DFT results

Formula, Symmetry, System, Functional, Remark, Result
MnY2S4, "Fd-3m, cubic", -, HSEsol, -, calculated band gap 1.83 eV
NbTiCrN3, "I4mm, tetragonal", -, PBEsol, not the ground state, lowest optical phonon at the zone centre (negative if imaginary) 115.5 cm⁻¹
Ni4Pd4Si3Ge, "I4mm, tetragonal", -, r2SCAN, -, bulk modulus 194 GPa
Zr5SSe9, P3m1, "-3% biaxial strain in the (0001) plane, other dimensions held", r2SCAN+D3(BJ), doubtful: two programs disagree under rVV10, energy relative to the unstrained cell 22.05 meV/atom
GaCu2AgS4, "Pmn21, orthorhombic", -3% uniaxial strain along [001], HSE06, -, density of states within about 0.4 eV of the Fermi level 0.514 states/eV per atom
TaVAl6, Cmmm, -, BEEF-vdW, doubtful: it includes the strain energy of another functional's geometry, energy of formation -0.31 eV/atom
Cd2AgCu3Si2O4Te4, "C2, monoclinic", -, HSE12s, -, calculated band gap 1.61 eV
MgAl2SnO6, P-3m1, -, MS2, -, calculated smallest direct gap 0.450 eV